Calculated properties

Ni2Ru2Rh (C2/m); r²SCAN; width of the photon-energy range with hyperbolic dispersion: 0.00 eV; average interband ε₂ between 800 and 2500 nm: 103
Nb8Pt (I4/mmm); r²SCAN; width of the photon-energy range with hyperbolic dispersion: 0.00 eV; average interband ε₂ between 800 and 2500 nm: 66
MgZrPd4Zn2 (P4/mmm); r²SCAN; width of the photon-energy range with hyperbolic dispersion: 0.00 eV; average interband ε₂ between 800 and 2500 nm: 24
TiNb4Al (P2_1/m); r²SCAN; width of the photon-energy range with hyperbolic dispersion: 0.00 eV; average interband ε₂ between 800 and 2500 nm: 61
CaAu3Ga4 (P4/mmm); r²SCAN; width of the photon-energy range with hyperbolic dispersion: 0.00 eV; average interband ε₂ between 800 and 2500 nm: 39
CrFe7 (I4/mmm); r²SCAN; width of the photon-energy range with hyperbolic dispersion: 0.00 eV; average interband ε₂ between 800 and 2500 nm: 50
Ca2MgAu3Ga4 (P-4m2); r²SCAN; width of the photon-energy range with hyperbolic dispersion: 0.00 eV; average interband ε₂ between 800 and 2500 nm: 28
ordered SrCu2Ge1.5Si0.5 (P-4m2); r²SCAN; width of the photon-energy range with hyperbolic dispersion: 0.00 eV; average interband ε₂ between 800 and 2500 nm: 24
CuAgGa4 (P4/mmm); r²SCAN; width of the photon-energy range with hyperbolic dispersion: 0.00 eV; average interband ε₂ between 800 and 2500 nm: 43
Zn6Ga12Sn (R-3m); r²SCAN; width of the photon-energy range with hyperbolic dispersion: 0.00 eV; average interband ε₂ between 800 and 2500 nm: 109
Ca4Cu3Al (Pmm2); r²SCAN; width of the photon-energy range with hyperbolic dispersion: 0.00 eV; average interband ε₂ between 800 and 2500 nm: 31
NiCuAs2 (P-3m1); r²SCAN; width of the photon-energy range with hyperbolic dispersion: 0.00 eV; average interband ε₂ between 800 and 2500 nm: 44
Ca5Y3S8 (R-3m); r²SCAN; width of the photon-energy range with hyperbolic dispersion: 0.00 eV; average interband ε₂ between 800 and 2500 nm: 2.6
La2AuGa (Amm2); r²SCAN; width of the photon-energy range with hyperbolic dispersion: 0.00 eV; average interband ε₂ between 800 and 2500 nm: 41
CaY4Rh5 (P4/mmm); r²SCAN; width of the photon-energy range with hyperbolic dispersion: 0.00 eV; average interband ε₂ between 800 and 2500 nm: 30
In2Ga3Sn (C2/c); r²SCAN; width of the photon-energy range with hyperbolic dispersion: 0.00 eV; average interband ε₂ between 800 and 2500 nm: 82
La2Ni7 (P6_3/mmc); r²SCAN; width of the photon-energy range with hyperbolic dispersion: 0.00 eV; average interband ε₂ between 800 and 2500 nm: 49
Ca4Ni3In16 (P4/mmm); r²SCAN; width of the photon-energy range with hyperbolic dispersion: 0.00 eV; average interband ε₂ between 800 and 2500 nm: 60
YIr2Si2 (P4/nmm); r²SCAN; width of the photon-energy range with hyperbolic dispersion: 0.00 eV; average interband ε₂ between 800 and 2500 nm: 31
Ca2RhPd3Sn4 (P-4m2); r²SCAN; width of the photon-energy range with hyperbolic dispersion: 0.00 eV; average interband ε₂ between 800 and 2500 nm: 38
Pr3Zn11 (Immm); r²SCAN; width of the photon-energy range with hyperbolic dispersion: 0.00 eV; average interband ε₂ between 800 and 2500 nm: 45
Sc5Ir6Ga (Immm); r²SCAN; width of the photon-energy range with hyperbolic dispersion: 0.00 eV; average interband ε₂ between 800 and 2500 nm: 68
Sc5ZrIr6 (Immm); r²SCAN; width of the photon-energy range with hyperbolic dispersion: 0.00 eV; average interband ε₂ between 800 and 2500 nm: 35
Ag4Zn5Ga (P4/mmm); r²SCAN; width of the photon-energy range with hyperbolic dispersion: 0.00 eV; average interband ε₂ between 800 and 2500 nm: 40
ErNiAl2 (Cmcm); r²SCAN; width of the photon-energy range with hyperbolic dispersion: 0.00 eV; average interband ε₂ between 800 and 2500 nm: 27
Sr2YPt4Zn3 (P-4m2); r²SCAN; width of the photon-energy range with hyperbolic dispersion: 0.00 eV; average interband ε₂ between 800 and 2500 nm: 30
PdZnInGa (Cm); r²SCAN; width of the photon-energy range with hyperbolic dispersion: 0.00 eV; average interband ε₂ between 800 and 2500 nm: 32
Sc4CSb2N (P-3m1); r²SCAN; width of the photon-energy range with hyperbolic dispersion: 0.53 eV; average interband ε₂ between 800 and 2500 nm: 32
Pd2AuGa4 (C2/m); r²SCAN; width of the photon-energy range with hyperbolic dispersion: 0.00 eV; average interband ε₂ between 800 and 2500 nm: 32
Y3Ga2 (P4/mbm); r²SCAN; width of the photon-energy range with hyperbolic dispersion: 0.00 eV; average interband ε₂ between 800 and 2500 nm: 38
ScHf2NbN4 (P2/m); r²SCAN; width of the photon-energy range with hyperbolic dispersion: 0.24 eV; average interband ε₂ between 800 and 2500 nm: 30
ordered La2PTe0.5S0.5 (P2/m); r²SCAN+rVV10; width of the photon-energy range with hyperbolic dispersion: 0.00 eV; average interband ε₂ between 800 and 2500 nm: 4.4